Computed values

Crystal, Space group, System, Functional, Remark, Result
(101) surface of α-cristobalite SiO2 with an areal chlorine density of 4.9 nm⁻², -, "reaction Cl* + aniline → NHPh* + HCl, cell footprint 1.63 nm²", ωB97M-V//r2SCAN+rVV10, r2SCAN+rVV10 missed its lab check on barriers, activation barrier (from the adsorbed state) 1.05 eV; transition-state energy (relative to the separated reactants) 0.58 eV
InGaZnO4, P2/m, "Fe on Ga's site, Ga and Zn ordered in rows, charge 0, spin 5/2, about Cs symmetry, nucleus: O with 1 Fe at 1.97 Å and 3 In at 2.20 to 2.23 Å, 1.97 Å from the atom with the most spin", PBEsol on HSE06 geometries, -, isotropic ¹⁷O hyperfine coupling a -12.3 MHz; axial ¹⁷O hyperfine coupling b (A∥ = a + 2b) -1.94 MHz; quadrupole coupling eQVzz/h of ¹⁷O -0.45 MHz; net spin on the atom (in its Voronoi cell) 0.151 electrons
Si, No. 227, "interstitial Ni at the (111) extrinsic stacking fault, 0 charge state, referenced to its preferred site in the bulk", HSE06 on r2SCAN geometries (VASP), not checked against measurements, "site energy (1.7 Å from the fault's middle, beside 6 Si) -0.112 eV; site energy (3.1 Å from the fault's middle, beside 2 Si) -0.268 eV"
Ta, Im-3m, Be on Ta's site at the top of the slip by 1/2[1-11] on (110), PBEsol on r2SCAN geometries, not checked against measurements, "segregation energy (on the site nearest the fault plane, negative if bound) -0.223 eV"
C, Fd-3m, "Cl on C's site, charge +1, no free-carrier scattering, 1e20 defects/cm³", HSE06 (partly with r2SCAN force constants) + T-matrix and Boltzmann transport, "the same calculation in r2SCAN missed its lab check on dopants that give free carriers; from a small supercell, whose images affect the defect strongly", mean phonon-defect scattering rate from the force-constant change alone (4 THz) 1.5 ns⁻¹; mean phonon-defect scattering rate from the force-constant change alone (6 THz) 10 ns⁻¹; mean phonon-defect scattering rate from the force-constant change alone (8 THz) 49 ns⁻¹; mean phonon-defect scattering rate from the force-constant change alone (12 THz) 300 ns⁻¹; mean phonon-defect scattering rate from the force-constant change alone (16 THz) 170 ns⁻¹; mean phonon-defect scattering rate from the force-constant change alone (24 THz) 110 ns⁻¹
a-In–Ga–Zn–O with cation ratio In:Ga:Zn = 2:1:2, -, "O atom (of a hydroxyl; neighbours In at 2.08 Å (which has 4 O), In at 2.15 Å (6 O); H at 0.985 Å; 0.98 Å from the defect) at interstitial H (charge +1; as a hydroxyl; nearest metals Ga at 2.4 Å, In at 2.4 Å, In at 2.7 Å, Zn at 2.8 Å and Zn at 3.0 Å), broadened by 1 eV, energy scale aligned to the experimental peak of ZnO", r2SCAN with half a core hole, such values missed their lab check; a learned potential made the glass, onset of the O K-edge absorption (where the cross-section reaches 0.25 Mb) 532.72 eV; centroid of the O K-edge absorption (over 528 to 548 eV) 539.85 eV; peak energy of the O K-edge absorption (1st of 3 peaks) 535.0 eV; peak energy of the O K-edge absorption (2nd of 3 peaks) 540.7 eV; peak energy of the O K-edge absorption (3rd of 3 peaks) 545.8 eV
an O vacancy near the interface of SiO2 on the polar faces of GaN, -, "0.7 Å into the amorphous SiO2 from interface 1, the Ga face, (0001), of GaN against SiO2, total charge +2, reaction: H in the O vacancy + H on a nearby anion → the vacancy + H2", HISS + transition-state theory with a kT/h prefactor, one path at one site in one model; the reactants have a lower arrangement; not checked against measurements, log10 of the zero-point-corrected forward rate per second (at 125 °C) -7.8; log10 of the zero-point-corrected forward rate per second (at 400 °C) 0.9
"freestanding Hf0.5Zr0.5O2 membrane with (100) faces and 6 cation layers, derived from the antipolar orthorhombic Pbca polymorph", -, "indices based on a 10.0 × 5.2 × 5.1 Å unit cell, alternating Hf/Zr layers, 1 substitution(s) of 2 F for one O per 27 Å² on each side", one-shot HSE06 on r2SCAN+rVV10 orbitals and geometries, not checked against measurements; the k-mesh can miss a band edge, ionisation energy (mean of both faces) 9.73 eV; electron affinity (mean of both faces) 3.87 eV; theoretical band gap (counting any surface states) 5.9 eV
the gas-phase dissociative ionization e⁻ + Ti(NMe2)(OH) → Ti(OH)⁺ + NMe2 + 2 e⁻, -, -, PBE0-D3(BJ)//ωB97X-D3(BJ), not checked against measurements; an electronic state is unsure, thermochemical threshold energy at 0 K 9.93 eV
the gas-phase dissociation MoBr5 → MoBr4 + Br, -, -, ωB97M-V//ωB97X-D3(BJ), not checked against measurements, bond dissociation energy at 0 K 0.96 eV
oxygen vacancy in amorphous gallium–zinc oxide (Ga:Zn atomic ratio 5:1), -, "Δμ = 0 relative to ½O2, E_F = CBM, sample 7 with 174 atoms", DD-PBE0, a learned potential made the glass; not checked against measurements, formation energy at the most stable site (charge +2) 4.91 eV; formation energy at the most stable site (charge 0) 3.07 eV
"aqueous conversion of [BF(OH)2] (trigonal planar, singlet) to [BF(OH)2(H2O)] (tetrahedral, singlet)", -, stoichiometry completed with H₂O(l), LC-ωPBE-D3(BJ)/SMD//B3LYP-D4 with no outer waters, not checked against measurements, standard Gibbs energy change at 25 °C 25.4 kJ/mol